Calculated properties

Formula	Space group	Case	Theory	Remark	Result
HgZn6Te7	I-4m2	-	hybrid DFT (HSE06)	-	theoretical direct band gap 1.696 eV
CsAlS2	C2/c	-1.5% uniaxial strain along [010]	GLLB-SC	-	average electron effective mass 0.37 mₑ
Ga3Se2S	P3m1	at 8 GPa	HSE06+D3	-	theoretical direct band gap 2.166 eV
LaAuGa6	P4/mmm	+1.5% biaxial strain in the (001) plane	DFT (r2SCAN)	-	cell length a 4.584 Å; c 7.622 Å; mass per unit volume 7.821 g/cm³; nearest-neighbor distance averaged over all atoms 2.666 Å; minimum first-shell coordination distance d_min of La 3.365 Å; longest La bond length in the first coordination shell 3.462 Å
ZrPt2Mg	P42/mmc	-	DFT (r2SCAN)	-	mass per unit volume 12.04 g/cm³; nearest-neighbor distance averaged over all atoms 2.828 Å; mean radius of the first coordination shell around the magnesium site 2.951 Å
TaCu2	Fd-3m	+1.6% biaxial strain in the (110) plane	ADP (force field)	-	atomic volume 14 Å³ per atom
Cd3SbCl3	Pm	-	DFT (PBEsol)	without LO-TO splitting	highest-frequency Γ mode without LO–TO splitting 241 cm⁻¹
In5GeS4	I4/m	-	DFT (PBEsol)	-	reflectance R at λ = 589 nm 43.61 %; index of refraction at 589 nm 2.864; k at 589 nm 2.320; index of refraction at 193 nm 1.122; k at 193 nm 2.007